Computed values

Within r2SCAN, ZnSnAsP (Cc) (at 300 K) is found to have a median free path (heat carriers) of 610 nm, a median speed (heat carriers) of 2.6 km/s and a median lifetime (heat carriers) of 240 ps.
KEu2I5 (P21/c) (at 300 K) was studied in r²SCAN+rVV10, where its median free path (heat carriers) equals 13 nm, its median speed (heat carriers) equals 1.3 km/s and its median lifetime (heat carriers) equals 7.7 ps.
Within r2SCAN, Al4BaSb2O12 (I4/m) (600 K) is found to have a median free path (heat carriers) of 21 nm, a median speed (heat carriers) of 3.1 km/s and a median lifetime (heat carriers) of 9.0 ps.
diterbium trisulfide (Tb2S3) (Pnma) (600 K) was studied in r2SCAN, where its median free path (heat carriers) equals 10 nm, its median speed (heat carriers) equals 2.3 km/s and its median lifetime (heat carriers) equals 3.8 ps.
Within r2SCAN, yttrium oxyorthogermanate (Y2GeO5) (Pnma) (600 K) is found to have a median free path (heat carriers) of 32 nm, a median speed (heat carriers) of 3.6 km/s and a median lifetime (heat carriers) of 8.6 ps.
Within r2SCAN, Hf2ZrN4 (Cmcm) (at 300 K) is found to have a median free path (heat carriers) of 19 nm, a median speed (heat carriers) of 2.9 km/s and a median lifetime (heat carriers) of 7.0 ps.
ordered In0.25Al0.75N (Cm) (600 K) was studied in r2SCAN, where its median free path (heat carriers) equals 97 nm, its median speed (heat carriers) equals 4.0 km/s and its median lifetime (heat carriers) equals 27 ps.
FeNiZnF6 (P42nm) (300 K) was studied in r²SCAN+U, where its median free path (heat carriers) equals 19 nm, its median speed (heat carriers) equals 2.8 km/s and its median lifetime (heat carriers) equals 6.1 ps.